First-principles data

LuNi5 [P6/mmm], (11-21) surface by DFT (r2SCAN) → work function Φ 4.3 eV
B2 ScIr [Pm-3m], (210) surface by DFT (r2SCAN) → work function Φ 3.6 eV
(100) Li$_{5}$Mg$_{2}$Ag$_{5}$ surface [C2/m] by DFT (r2SCAN) → work function Φ 3.0 eV
(10-14) ScInTe$_{2}$ surface [R-3m] by DFT (r2SCAN) → work function Φ 3.6 eV
(401) ScZr$_{5}$N$_{4}$ surface [C2/m] by DFT (r2SCAN) → work function Φ 3.4 eV
(110) Tb$_{2}$MgNi$_{2}$ surface [P4/mbm], spin-unpolarized by r²SCAN+rVV10 → work function Φ 3.4 eV
(11-20) Sc$_{6}$O surface [P-31m] by DFT (r2SCAN) → work function Φ 3.5 eV
(110) Sc$_{3}$SnB surface [Pm-3m] by DFT (r2SCAN) → work function Φ 2.5 eV
(041) BiReO$_{4}$ surface [Cmcm] by DFT (r2SCAN) → work function Φ 4.1 eV
(122) Cu$_{6}$Zn$_{2}$Ge surface [P-1] by DFT-PBEsol → work function Φ 4.8 eV
ReRu3 [P63/mmc], (10-10) surface by DFT (r2SCAN) → work function Φ 4.7 eV
IrPt [R-3m], (0001) surface by r²SCAN+D4 → work function Φ 5.5 eV